Calculated properties

formula, symmetry, system, theory, remark, result
ReSeTe, "P-1, triclinic", "two-dimensional structure, 1 monolayer", HSE06+D3, -, calculated band gap 1.71 eV
purple plague (Al2Au), -, "Mo at the Au position (Mo_{Au}), 25% Mo doping", r²SCAN, -, density of states within about 0.4 eV of the Fermi level 0.426 states/eV per atom
GaTi8C4, "C2/m, monoclinic", "Sc at the Ti position (Sc_{Ti}) (site 2 of 2), 1-in-16 replacement", GGA-PBEsol, doubtful: it relaxed to a cell whose proportions differ from the given one's by over 8%, density of states within about 0.4 eV of the Fermi level 0.616 states/eV per atom
WZr3N6, "Cmc21, orthorhombic", "neutral Zr monovacancy (V_{Zr}) (site 1 of 2), supercell of 40 atoms", GGA-PBEsol, -, calculated widest gap near the Fermi level 1.247 eV; calculated gap between filled and empty levels 0.000 eV